Computed values

Calculations on a free-standing (001) film of 10 cation layers cut from rutile (P42/mnm) TiO2 (2×2 cell, with 2 × (O replaced by 2 Cl) on each face per 84 Å² cell) with PBEsol on r2SCAN+rVV10 geometries (remark: not checked against measurements; these methods wrongly put other TiO2 phases below rutile) yield an energy relative to bulk rutile (P42/mnm) and free HCl and H2O at 0 K of 192.3 meV per cation.